Simulation summary

DD-PBE0 on HSE06 geometries predicts that a vacancy on the Zn sublattice next to a Mg atom occupying a Zn lattice site (V_{Zn}–Mg_{Zn}) in zinc monoxide (ZnO) (charge +1, spin 3/2, about Cs symmetry, nucleus: Zn with 4 O at 1.94 to 2.01 Å, 2.01 Å from the atom with the most spin, mean of 2 alike) (remark: the isotropic part lacks core polarization) has a ⁶⁷Zn Fermi contact parameter a of -6.43 MHz and an axial component (A∥ − A_iso)/2 of the ⁶⁷Zn hyperfine tensor of 0.80 MHz.
HSE gives a Zn-on-Ga antisite defect next to a Ga-on-Zn antisite defect (Zn_{Ga}–Ga_{Zn}) in indium gallium zinc oxide (InGaZnO₄) (P2/m) (Ga and Zn ordered in rows, charge +1, spin 1/2, about C1 symmetry, nucleus: Zn with 4 O at 1.93 to 2.05 Å, part of the defect, 2.49 Å from the atom with the most spin) (remark: the isotropic part lacks core polarization) a ⁶⁷Zn Fermi contact parameter a of -24.6 MHz and an axial component (A∥ − A_iso)/2 of the ⁶⁷Zn hyperfine tensor of 2.31 MHz.